Q: What does r2SCAN meta-GGA give for Al₃NAs₂ in I-4m2 (under uniaxial strain of -1.5% in the [110] direction)?
A: The lattice parameter a is 3.705 Å, the lattice parameter c is 15.41 Å, the volumetric mass density is 3.844 g/cc, the mean NN distance is 2.209 Å, the shortest Al–neighbor distance in the first coordination shell is 2.035 Å and the first-shell Al bond distance (max.) is 2.384 Å.